Computed values

crystal	symmetry	method	spectral width of the hyperbolic regime [eV]	interband ε2 averaged over 800–2500 nm
Sc4MgAg	P4/mmm	r2SCAN	0.00	30
ErSnGe	Cmcm	r2SCAN	0.00	32
Y4Cu2AgAl	R-3m	r2SCAN	0.00	27
LaPd3Ga2	P6/mmm	r2SCAN	0.00	26